Q: What does r²SCAN+rVV10 give for MgCoS2 [I-42d, no. 122]?
A: The mass per unit volume is 3.02 g/cc, the energy relative to competing phases is 78 meV/atom and the cohesive energy (E_coh) is 4.26 eV atom⁻¹.